First-principles data

At the DFT (r2SCAN) level, monoclinic VPSe$_{3}$ (C2/m, #12) shows a magnetic moment per atom of 0.00 μ_B/atom.
According to r2SCAN+rVV10, monoclinic RuP$_{4}$ (P2$_{1}$/c, #14) has a magnetic moment per atom of 0.00 μ_B/atom.